DFT results

Q: What does HSE06 give for Zr₂HfNbSe₈ (C2/m) (remark: doubtful: it includes the strain energy of another functional's geometry)?
A: The mixing enthalpy with respect to P2/m ZrNbSe₄ and P2/m ZrHfSe₄ is 18.26 meV atom⁻¹.